First-principles data

Task: estimate the PBEsol result for Mn₄Pt₄Ni (space group I4/mmm, No. 139) (remark: not the ground state).
Answer: net magnetization 1.62 μB/atom

Task: estimate the PBEsol result for Mn₂Cr₃GaS₈ (space group R-3m, No. 166) (remark: not the ground state).
Answer: net magnetization 1.35 μB/atom

Q: What does LDA give for NbMo3Se5Te3 (space group P3m1)?
A: The net magnetization is 0.00 μB/atom.

Task: estimate the r2SCAN result for K₄NiP₂ (space group R-3m, No. 166) (remark: not the ground state).
Answer: net magnetization 0.29 μB/atom